Simulation summary

Crystal  Space group  Case  Method  Result
cubic SrTiO3  -  +1.6% axial strain along [111] at fixed cross-section  DFT-PBEsol  ΔE vs. the undeformed cell 2.833 meV atom⁻¹; stress along the uniaxial loading direction (positive for tension) 5.166 GPa
YLiS2O8  Amm2  -  PET-OMat-S+D3(BJ) (machine-learned potential)  volume 11.8 Å^3/atom